According to r2SCAN+rVV10, Sn(NMe2)4 adsorbed on hydroxylated bixbyite Y2O3(111), with 3.1 bridging OH per nm² (non-dissociative adsorption, θ = 0.52 nm⁻²) has a shortest bond from adsorbate N to surface Y of 2.58 Å, a shortest bond from adsorbate Sn to surface O of 2.15 Å, a largest change in Sn-N bond length on adsorption of 0.104 Å, a largest change in C-N bond length on adsorption of 0.025 Å and a largest change in C-H bond length on adsorption of 0.010 Å.